First-principles data

| Formula | System | Functional | Remark | Result |
|---|---|---|---|---|
| hydroxylated (101) face of α-cristobalite SiO₂ with 4.9 OH nm⁻² present as single silanols | band of the bend of OH bonded to Si (mixed with the Si-O stretch of OH bonded to Si; one mode per cell) at the reacting site after the step O-HfBr3* + H2S → O-HfBr2(SH)* + HBr (earlier: HfBr4 binds at O-H and loses Br as HBr), 1.6 nm² cell | DFT-PBEsol | not checked against measurements; the product may have lower forms; rough, from few k-points | IR intensity per cell summed over both in-plane directions 130 km/mol |
| β-Si₃N₄(0001) surface terminated with 6.0 NH₂ and 6.0 NH per nm² | band of the rock of CH3 bonded to Si (mixed with the antisymmetric Si-C stretch of CH3 bonded to Si; the 3rd highest in wavenumber of 3 such; one mode per cell) at the reacting site after the step N-H* + SiMe3Cl → N-SiMe2Cl* + CH4, 1.5 nm² cell | HSE06-D3(BJ) | not checked against measurements; the product may have lower forms | surface-normal component of the infrared intensity per cell 1.7 km/mol |